SrEuPt2Ge6 (Amm2)
functional: HSE
net spin moment: 0.70 Bohr magnetons per atom

TiFe2Co2Au (Imm2), (001) in-plane biaxial strain of +1%
functional: LDA
remark: doubtful
net spin moment: 1.05 Bohr magnetons per atom

Fe2Pd3Zn (P4/mmm)
functional: WC
net spin moment: 1.11 Bohr magnetons per atom

L12 CrPd3 (Pm-3m)
functional: BLYP
remark: not the ground state
net spin moment: 0.77 Bohr magnetons per atom